Simulation summary

Within r²SCAN+U, NbMn3O8 in #9 is found to have a gap slope with pressure of -17.6 meV/GPa, a computed gap slope with log volume of 2.24 eV, a computed least direct gap slope with log volume of 2.14 eV, a log moment slope with log volume of 0.39 and a hydrostatic bulk modulus of 127 GPa. Within r2SCAN meta-GGA, AuCu3F8 in #2 is found to have a gap slope with pressure of -53.4 meV/GPa, a computed gap slope with log volume of 0.91 eV, a computed least direct gap slope with log volume of 0.94 eV, a log moment slope with log volume of -0.15 and a hydrostatic bulk modulus of 17.0 GPa. Within r²SCAN+U, lithium iron(III) phosphate in #148 is found to have a gap slope with pressure of 14.4 meV/GPa, a computed gap slope with log volume of -1.44 eV, a computed least direct gap slope with log volume of -1.86 eV, a log moment slope with log volume of 0.01 and a hydrostatic bulk modulus of 99.4 GPa. Within r2SCAN meta-GGA, Na2Mg5P4O16 in #2 is found to have a gap slope with pressure of 72.0 meV/GPa, a computed gap slope with log volume of -6.05 eV, a computed least direct gap slope with log volume of -6.23 eV and a hydrostatic bulk modulus of 83.9 GPa.